DFT results

Within DFT-r2SCAN, the (100) surface of CaYMg6 (Amm2) is found to have a surface energy of 0.7 J m-2.
The (001) face of Dion–Jacobson rubidium calcium tantalate was studied in DFT-r2SCAN, where its surface energy equals 0.3 J m-2.
The (11-2) surface of Nd5Ta2O12 (C2/m) was studied in DFT-r2SCAN, where its surface energy equals 0.9 J m-2.
Within r2SCAN+U+rVV10, the (110) surface of rutile MoO2 (P42/mnm) is found to have a surface energy of 1.4 J m-2.